Cs$_2$LiCr$_3$F$_{12}$ in No. 166 | r²SCAN+U (remark: the magnetic order is undecided) | net magnetic moment: 0.50 μB/atom
BiCoIrO6 in P312 | r²SCAN | net magnetic moment: 0.00 μB/atom